Relaxed structures from a DFT study of W at the coincidence interface of Cu(111) with N-terminated TiN(111)

They can include metastable forms and reference structures, such as a clean host or a free molecule. Learned potentials proposed many of the starting structures, and made any amorphous part.

A slab (Cu83N36Ti27W, net moment 0.9 μB), relaxed in r2SCAN with the first 30 atoms held:
147
Lattice="7.5849 4.3791 0 -7.5849 4.3791 0 0 0 34.14" pbc="T T F"
Ti -0.851 1.46 12.562
Ti -3.37 2.925 12.562
Ti 1.687 2.925 12.562
Ti -5.908 4.39 12.562
Ti -0.851 4.39 12.562
Ti 4.206 4.39 12.562
Ti -3.38 5.839 12.562
Ti 1.677 5.839 12.562
Ti -0.842 7.304 12.562
N -5.062 2.925 13.506
N -0.005 2.925 13.506
N 5.052 2.925 13.506
N -0.005 0.006 13.638
N -2.534 1.465 13.649
N 2.523 1.465 13.649
N -2.534 4.385 13.638
N 2.523 4.385 13.638
N -0.005 5.844 13.649
Cu -1.256 0.756 15.253
Cu -2.558 2.927 15.253
Cu 2.499 2.927 15.253
Cu -6.316 5.093 15.253
Cu -3.784 5.134 15.253
Cu -1.259 5.093 15.253
Cu 1.273 5.135 15.253
Cu 3.798 5.093 15.253
Cu -0.029 7.306 15.253
Cu -5.062 2.925 15.401
Cu -0.005 2.925 15.401
Cu 5.052 2.925 15.401
W 1.682 2.924 5.451
N 2.491 1.523 6.31
N 0.063 2.924 6.31
N 2.492 4.326 6.31
N 0.018 0.043 6.523
N -2.538 1.474 6.478
N -5.048 2.924 6.479
N 5.009 2.924 6.524
N -2.538 4.374 6.478
N 0.018 5.806 6.523
Ti -1.713 2.924 7.345
Ti -4.205 4.362 7.347
Ti 5.892 4.39 7.315
Ti -1.692 5.838 7.315
Ti 3.379 5.865 7.347
Ti 0.845 7.303 7.316
Ti 0.785 1.371 7.588
Ti 3.475 2.924 7.589
Ti 0.785 4.477 7.588
N -3.374 2.924 8.744
N -0.857 1.473 8.785
N 1.683 2.924 8.821
N -5.891 4.381 8.786
N -0.857 4.376 8.785
N 4.207 4.398 8.785
N -3.378 5.83 8.785
N 1.694 5.847 8.786
N -0.846 7.304 8.82
Ti 2.515 1.481 10.048
Ti 0.015 2.925 10.045
Ti 5.059 2.924 10.01
Ti -2.516 4.412 9.967
Ti 2.515 4.368 10.047
Ti 7.578 4.378 10.01
Ti -0.007 5.85 10.009
Ti 5.069 5.816 9.967
Ti 2.492 7.303 9.969
N 0.835 1.459 11.248
N -1.698 2.924 11.223
N 3.372 2.924 11.247
N -4.213 4.377 11.223
N 0.834 4.39 11.248
N 5.892 4.39 11.249
N -1.693 5.838 11.249
N 3.372 5.851 11.223
N 0.844 7.303 11.249
Cu -0.006 0.005 17.306
Cu -2.533 4.384 17.306
Cu 2.522 4.384 17.307
Cu -1.283 2.194 17.352
Cu 1.264 2.184 17.353
Cu 3.775 2.195 17.353
Cu -5.056 4.396 17.352
Cu 0.002 4.395 17.353
Cu 5.057 4.395 17.354
Cu -1.263 6.563 17.352
Cu 1.246 6.575 17.352
Cu 3.792 6.564 17.352
Cu -2.536 1.465 19.421
Cu -0.008 1.46 19.407
Cu 2.523 1.466 19.425
Cu -6.33 3.658 19.406
Cu -3.793 3.658 19.407
Cu -1.272 3.656 19.406
Cu 1.264 3.655 19.41
Cu 3.782 3.657 19.41
Cu 6.319 3.655 19.406
Cu -2.535 5.839 19.408
Cu -0.004 5.844 19.422
Cu 2.522 5.839 19.408
Cu -1.271 0.734 21.475
Cu 1.258 0.738 21.48
Cu -5.06 2.929 21.466
Cu -2.532 2.926 21.476
Cu -0.003 2.924 21.472
Cu 2.525 2.926 21.486
Cu 5.052 2.924 21.471
Cu -3.794 5.116 21.481
Cu -1.266 5.113 21.475
Cu 1.263 5.115 21.481
Cu 3.786 5.114 21.481
Cu -0.004 7.306 21.476
Cu -0.007 0.008 23.538
Cu -3.799 2.2 23.536
Cu -1.267 2.193 23.536
Cu -5.06 4.394 23.54
Cu -2.528 4.387 23.538
Cu 0.005 4.381 23.54
Cu 5.047 4.382 23.541
Cu -1.267 6.572 23.536
Cu 1.265 6.578 23.537
Cu 1.264 2.198 23.551
Cu 3.789 2.198 23.552
Cu 2.525 4.384 23.553
Cu -2.53 1.464 25.586
Cu 0.007 1.472 25.597
Cu 2.527 1.491 25.637
Cu 1.283 3.645 25.638
Cu 3.77 3.645 25.636
Cu -6.321 3.659 25.587
Cu -3.797 3.659 25.588
Cu -1.263 3.657 25.587
Cu 6.316 3.658 25.587
Cu -0.002 5.843 25.587
Cu 2.526 5.837 25.598
Cu -2.539 5.85 25.598
Cu -1.27 0.734 27.634
Cu -5.06 2.929 27.636
Cu -2.531 2.926 27.642
Cu -0.027 2.924 27.608
Cu -6.338 5.095 27.608
Cu -3.783 5.095 27.609
Cu -1.265 5.114 27.636
Cu 1.25 5.137 27.609
Cu 3.799 5.137 27.607
Cu -2.508 7.303 27.607
Cu -0.004 7.305 27.642
